DFT results

We ran r²SCAN on sulfur dissolved at low concentration in δ-FeAl₃Si₂ in Pbcn (remark: it replaces Si) and found that its heat of solution at saturation is 2.07 eV and its change of volume is 0.4 Å³ per solute atom.

When silicon dissolved at low concentration in orthorhombic LaRhSn₂ in Cmcm is calculated with r²SCAN (remark: it replaces Sn), the heat of solution at saturation is 0.39 eV and the change of volume is -10.6 Å³ per solute atom.

When rhodium dissolved at low concentration in cubic TaW in Fd-3m is calculated with r²SCAN (remark: it replaces W), the heat of solution at saturation is 0.67 eV and the change of volume is -2.3 Å³ per solute atom.

We ran r²SCAN on platinum dissolved at low concentration in hexagonal Mn₃Ge (remark: it replaces Ge) and found that its heat of solution at saturation is 0.38 eV, its change of volume is 15.2 Å³ per solute atom and its solute moment is 0.2 μB.

When antimony dissolved at low concentration in tetragonal CaGaN in P4/nmm is calculated with r²SCAN (remark: it replaces Ga), the heat of solution at saturation is 1.89 eV and the change of volume is 5.4 Å³ per solute atom.

When lanthanum dissolved at low concentration in cubic ZrNi₂Zn₂₀ in Fd-3m is calculated with r²SCAN (remark: it replaces Zr), the heat of solution at saturation is 1.76 eV and the change of volume is 18.3 Å³ per solute atom.

When chromium dissolved at low concentration in oP10-FeB₄ is calculated with r²SCAN (remark: it replaces Fe), the heat of solution at saturation is -0.10 eV, the change of volume is 1.9 Å³ per solute atom and the solute moment is 0.7 μB.

We ran r²SCAN on a dilute O substitutional on C (OC) in Ti₂GaC MAX phase and found that its heat of solution at saturation is -0.25 eV and its change of volume is -3.8 Å³ per solute atom.

When a dilute Cu solute in Ti8CN7 in Fm-3m is calculated with r²SCAN (remark: it replaces Ti), the heat of solution at saturation is 2.35 eV and the change of volume is 0.5 Å³ per solute atom.

We ran r²SCAN on gallium dissolved at low concentration in cubic Nb₄Ni₂N in Fd-3m (remark: it replaces Ni) and found that its heat of solution at saturation is -0.23 eV and its change of volume is 2.7 Å³ per solute atom.

We ran r²SCAN on manganese dissolved at low concentration in orthorhombic LaNiSn in Pnma (remark: it replaces Ni) and found that its heat of solution at saturation is 0.96 eV, its change of volume is 8.9 Å³ per solute atom and its solute moment is 3.9 μB.

We ran r²SCAN on a dilute Sn solute in Co2Al5 in P63/mmc (remark: it replaces Al) and found that its heat of solution at saturation is 0.97 eV and its change of volume is 6.6 Å³ per solute atom.

We ran r²SCAN on a dilute Si solute in CoRu7 in P-6m2 (remark: it replaces Ru) and found that its heat of solution at saturation is 0.53 eV and its change of volume is -1.3 Å³ per solute atom.

When strontium dissolved at low concentration in WC-type ZrTe is calculated with r²SCAN (remark: it replaces Zr), the heat of solution at saturation is 2.44 eV and the change of volume is 18.6 Å³ per solute atom.

When aluminum dissolved at low concentration in monoclinic Cu₆Sn₅ in C2/c is calculated with r²SCAN (remark: it replaces Sn), the heat of solution at saturation is 0.53 eV and the change of volume is -8.3 Å³ per solute atom.

We ran r²SCAN on a dilute Mn solute in SrMo6S8 in R-3 (remark: it replaces Sr) and found that its heat of solution at saturation is 0.51 eV, its change of volume is -2.9 Å³ per solute atom and its solute moment is -4.1 μB.